Computed values

DFT (LDA) run on a bilayer of MoSiGeN4 (N-Ge-N-Mo-N-Si-N from the bottom) on MoSi2N4 sliding from AbBcBbA BaAcAaB to AbBcBbA CbBaBbC stacking, sites lettered from the bottom, anions in capitals, strained to a common lattice (remark: not checked against measurements) finished: peak interlayer shear stress (out of AbBcBbA BaAcAaB stacking) = 1116 MPa
DFT (LDA) run on a bilayer of SnSSe (S-Sn-Se from the bottom) on SnS2 sliding from AbC AcB to AbC BaC stacking, sites lettered from the bottom, anions in capitals, strained to a common lattice (remark: not checked against measurements) finished: maximum restoring shear stress for interlayer sliding away from AbC BaC stacking = 551 MPa
optB86b-vdW run on bilayer of α-In2Se3-type In2S3 (fourfold side down) on α-In2Se3-type In2S3 (fourfold side up) sliding from AcBbA BaAcB to AcBbA CbBaC stacking, stacking sequence read from the bottom up, capital letters denote anions (remark: not checked against measurements; a layer's own planes slip at some shifts, so it may keep its form only by symmetry) finished: peak interlayer shear stress (out of AcBbA CbBaC stacking) = 372 MPa
r2SCAN+rVV10 run on bilayer of GaSe-type Ga2SeTe (Te-Ga-Ga-Se from the bottom) on SnSe2 sliding from AbC AbbA to AbC BccB stacking, stacking sequence read from the bottom up, capital letters denote anions, lattice-matched by strain (remark: not checked against measurements; rough, as the gap is nearly or fully closed; the shear stress is rough) finished: peak interlayer shear stress (out of AbC AbbA stacking) = 329 MPa